DFT results

## S6Sn2TaTl3 in C2/m, #12
r2SCAN+rVV10 results
Vzz at the Sn nucleus: -1.49 ×10²¹ V/m²
η of the EFG at Sn: 0.95
Vzz at the Ta nucleus: 6.60 ×10²¹ V/m²
η of the EFG at Ta: 0.51
absolute value of the nuclear quadrupole coupling constant of tantalum: 506 MHz
highest pure quadrupole resonance frequency of tantalum: 106 MHz

## GeLi2PbS4 in I-42m, #121
r2SCAN results
Vzz at the Ge nucleus: -0.022 ×10²¹ V/m²
η of the EFG at Ge: 0.00
absolute value of the nuclear quadrupole coupling constant of germanium: 0.105 MHz
highest pure quadrupole resonance frequency of germanium: 0.017 MHz
Vzz at the S nucleus: 13.1 ×10²¹ V/m²
η of the EFG at S: 0.51

## Co2Mn3 in R-3m, #166
r2SCAN results
Vzz at the Co nucleus: 0.58 ×10²¹ V/m²
η of the EFG at Co: 0.01
absolute value of the nuclear quadrupole coupling constant of cobalt: 5.91 MHz
highest pure quadrupole resonance frequency of cobalt: 1.27 MHz

## In3MgPd4 in I4/mmm, #139
r2SCAN results
Vzz at the Mg nucleus: 0.02 ×10²¹ V/m²
Vzz at the Pd nucleus: 0.43 ×10²¹ V/m²
η of the EFG at Pd: 0.18
absolute value of the nuclear quadrupole coupling constant of palladium: 6.82 MHz
highest pure quadrupole resonance frequency of palladium: 2.03 MHz

## Li3Mo(PO4)2 in C2/m
r2SCAN+U results
Vzz at the Mo nucleus: 3.42 ×10²¹ V/m²
η of the EFG at Mo: 0.80
absolute value of the nuclear quadrupole coupling constant of molybdenum: 1.82 MHz
highest pure quadrupole resonance frequency of molybdenum: 0.497 MHz
Vzz at the P nucleus: -2.62 ×10²¹ V/m²
η of the EFG at P: 0.04

## Zn3(AsO4)2 in C2/c
r2SCAN results
Vzz at the As nucleus: 4.08 ×10²¹ V/m²
η of the EFG at As: 0.70
absolute value of the nuclear quadrupole coupling constant of arsenic: 30.7 MHz
highest pure quadrupole resonance frequency of arsenic: 16.6 MHz

## Mo2S2Te4W in P3m1, #156
r2SCAN+rVV10 results
Vzz at the W nucleus: -20.5 ×10²¹ V/m²
η of the EFG at W: 0.00

## AgO8SrW2 in P-1, #2
r2SCAN results
Vzz at the W nucleus: -17.6 ×10²¹ V/m²
η of the EFG at W: 0.81

## Br12CaSr5 in C2/m, #12
r2SCAN+rVV10 results
Vzz at the Ca nucleus: 1.17 ×10²¹ V/m²
η of the EFG at Ca: 0.00
absolute value of the nuclear quadrupole coupling constant of calcium: 1.15 MHz
highest pure quadrupole resonance frequency of calcium: 0.247 MHz

## Ag2CuHgF6 in P21/c
r2SCAN+U results
Vzz at the Ag nucleus: -4.66 ×10²¹ V/m²
η of the EFG at Ag: 0.54
Vzz at the Cu nucleus: -23.3 ×10²¹ V/m²
η of the EFG at Cu: 0.08
absolute value of the nuclear quadrupole coupling constant of copper: 124 MHz
highest pure quadrupole resonance frequency of copper: 62.1 MHz

## Mg2MnGaN4 in Pmn21
r2SCAN results
Vzz at the Mg nucleus: -1.06 ×10²¹ V/m²
η of the EFG at Mg: 0.48
absolute value of the nuclear quadrupole coupling constant of magnesium: 5.10 MHz
highest pure quadrupole resonance frequency of magnesium: 1.47 MHz
Vzz at the Mn nucleus: 3.37 ×10²¹ V/m²
η of the EFG at Mn: 0.04

## O6ScWY in P-31c, #163
r2SCAN results
Vzz at the Y nucleus: -0.23 ×10²¹ V/m²
η of the EFG at Y: 0.00
Vzz at the Sc nucleus: 1.76 ×10²¹ V/m²
η of the EFG at Sc: 0.00
absolute value of the nuclear quadrupole coupling constant of scandium: 9.36 MHz
highest pure quadrupole resonance frequency of scandium: 2.01 MHz